First-principles data

CuIr<sub>5</sub>Sc<sub>6</sub> (Immm) | r2SCAN | free-carrier plasma frequency: 3.80 eV | RMS Fermi velocity: 4.90 ×10⁵ m/s | ρ·λ: 17.5 ×10⁻¹⁶ Ω m² | lowest plasma frequency ω<sub>p</sub>: 3.01 eV | max. plasma freq.: 4.17 eV | best-axis ρλ: 15.0 ×10⁻¹⁶ Ω m²
Mg<sub>2</sub>Pd<sub>4</sub>Sn<sub>3</sub> (C2/m) | r2SCAN | free-carrier plasma frequency: 5.40 eV | RMS Fermi velocity: 7.89 ×10⁵ m/s | ρ·λ: 13.8 ×10⁻¹⁶ Ω m² | lowest plasma frequency ω<sub>p</sub>: 5.37 eV | max. plasma freq.: 5.44 eV | best-axis ρλ: 13.5 ×10⁻¹⁶ Ω m²
CuIn<sub>2</sub>NaTe<sub>4</sub> (I-4) | r2SCAN+rVV10 shifted to the HSE06 gap | computed E<sub>onset</sub> − E<sub>g</sub>: 0.05 eV | optical absorption edge at 10 μm⁻¹ (direct transitions only): 2.14 eV | direct optical absorption coefficient α at λ = 589 nm: 9.2 per μm | ideal solar cell efficiency for a 0.5 μm thick absorber with direct absorption only: 31.6 %
HfInTiZr (P4/nmm) | r2SCAN | size of the spin moment per titanium atom with spin-orbit interaction included: 0.53 Bohr magnetons